Computed values

## Sc₃MgRu₄ [R-3m]
r²SCAN results
real part of the relative permittivity at 633 nm: -5.8
imaginary part of the dielectric function at 633 nm: 5.6

## TmCu2Ge2 [I4/mmm]
r²SCAN results
CIE L*: 75
CIE a*: 4
b* coordinate in CIELAB colour space: 1
C*_ab: 4